reaction Ni(acac)* + H* → Ni* + Hacac* on Ni/Si-terminated NiSi(111), Hacac: acetylacetone (enol), acac: acetylacetonate by r²SCAN+rVV10//rev-vdW-DF2 (remark: this method puts whole depositions too far uphill) => reaction energy for separately adsorbed reactants and products 0.78 eV
the reaction SiH4* + Br* → SiH3* + HBr* on Si-terminated C54-TiSi2(111) precovered with 8.8 Br per nm², 1.36 nm² cell by optB88-vdW//rev-vdW-DF2 (remark: not checked against measurements; the surface itself rearranges; the layer rearranges into a lower form than its reference; an adsorbed state may be short-lived; the layer has a lower arrangement that the search missed; the search may have missed a lower arrangement of the layer; may include a further rebuilding of the surface; the layer is metastable) => reaction energy for separately adsorbed reactants and products 1.45 eV
NH2/OH/NH-terminated a-Si2N2O (1.7, 3.4 and 3.4 groups/nm², respectively), etch step (*NH)(*O)SiF2 + HF(g) + H2O(g) → (*O)SiF3···*NH2 + H2O(g) (HF adding across the Si-N back bond, with H2O as the proton's relay; once the site has reacted with 1 HF), at the Si that starts bonded to F at 1.58, F at 1.60, O at 1.62 and N at 1.68 Å, 1.18 nm² cell by HSE06-D3(BJ)//r²SCAN+rVV10 (remark: not checked against measurements; its edge-sharing tetrahedra may be unusually reactive; one patch of a glass that a learned potential made; one site of one small amorphous model; other bonds change too; the surface is metastable, as it has a lower form) => relative energy of the separated products (separated reactants = 0) -0.71 eV, reaction energy before product desorption (relative to isolated reactants) -1.28 eV, desorption energy of the gas-phase product 0.57 eV
α-cristobalite SiO2(101) with 4.9 single silanols per nm², reaction O-SiMe3* + SiH2Cl2 → O-SiH2Cl* + SiMe3Cl (inhibitor's displacement; following O-H* + SiMe3(NMe2) → O-SiMe3* + HNMe2; the grafted Si is bonded to one O of the surface), 1.63 nm² cell by rev-vdW-DF2//r²SCAN+rVV10 (remark: not checked against measurements; other bonds change too) => reaction energy after desorption of the gaseous product, relative to the separated reactants 0.04 eV, energy of the adsorbed products relative to the separated reactants, before desorption -0.29 eV, E_des of the gaseous product 0.33 eV
bare Mo(110), reaction HexSH → C6H13S* + H* (by S-H scission; HexSH = hexanethiol), 1.12 nm² cell by rev-vdW-DF2//r²SCAN+rVV10 (remark: not checked against measurements) => reaction energy from the separated reactants to the adsorbed products -3.65 eV
step in which adsorbed NH3 and adsorbed O react to give adsorbed NH2 and adsorbed OH on Al/Rh-terminated RhAl(110) by r²SCAN+rVV10//rev-vdW-DF2 (remark: not checked against measurements) => reaction energy for separately adsorbed reactants and products 0.27 eV
reaction Ru(CH2CHCHCH2)* + O* → Ru* + CH2CHCHCH2O* on Ru(10-15) by r²SCAN+rVV10//rev-vdW-DF2 (remark: this method puts whole depositions too far uphill) => reaction energy for separately adsorbed reactants and products 1.21 eV
amorphous Al2O3 with 7.2 OH per nm², reaction OH* + PhCOOH → C7H5O2* + H2O (PhCOOH = benzoic acid), 1.11 nm² cell by ωB97M-V//r²SCAN+rVV10 (remark: not checked against measurements; one patch of a glass that a learned potential made; other bonds change too; the slab has a lower form) => overall energy change of reaction from isolated reactants to isolated products -0.87 eV, product desorption energy 0.34 eV
OH-terminated amorphous Ta2O5 (4.7 OH nm⁻²), reaction O-H* + Ru(EtCp)2 → O-Ru(EtCp)* + EtCpH (Ru(EtCp)2 = bis(ethylcyclopentadienyl)ruthenium) at a full inhibitor layer of trimethoxy(propyl)silane (bound by Si(nPr)(OMe)3 + H* → SiC5H13O2* + CH4O; 1.6 per nm²), 1.27 nm² cell by r²SCAN+rVV10 (remark: not checked against measurements; one patch of a glass that a learned potential made; the separated products may be too high; the slab has a lower form) => overall energy change of reaction from isolated reactants to isolated products 1.63 eV
elementary step Ta(CH3)2NCl2(ad) → Ta(CH3)NCl2(ad) + CH3(ad) on ε-TaN(10-11) terminated by N atoms by RPBE//rev-vdW-DF2 (remark: this method puts whole depositions too far uphill) => reaction energy for separately adsorbed reactants and products -1.15 eV
the reaction Ni(CH2CHCH2)* → Ni(CH2CHCH)* + H* on Si-terminated NiSi2(111) by rev-vdW-DF2 (remark: this method puts whole depositions too far uphill) => reaction energy for separately adsorbed reactants and products 0.88 eV
MoOI2* → MoOI* + I* on the Si-terminated tetragonal MoSi2(112) surface by RPBE//rev-vdW-DF2 (remark: this method puts whole depositions too far uphill) => reaction energy for separately adsorbed reactants and products -0.73 eV